DFT results

| Formula | Symmetry | System | Method | Result |
|---|---|---|---|---|
| NiCu2Ru6 | Immm | - | r²SCAN | mass density 11.37 g/cc; average nearest-neighbor distance 2.584 Å; cell length a 3.644 Å; b lattice parameter 7.845 Å; c-axis lattice parameter 8.095 Å; average distance from Cu to its 12 nearest neighbors 2.640 Å |
| TaNbInC | P-6m2 | (11-20) surface, 6.3 Å film | SG4 | mean density of states in a window of roughly ±0.2 eV centred on EF 0.575 states/eV per atom |
| barium telluride | Pm3̄m, cubic | - | r²SCAN | calculated widest gap in the density of states around EF 1.196 eV; calculated HOMO-LUMO gap 1.196 eV |
| Na3MoO3F3 | R3 | - | HSE06 | calculated widest gap in the density of states around EF 5.716 eV; calculated HOMO-LUMO gap 5.716 eV |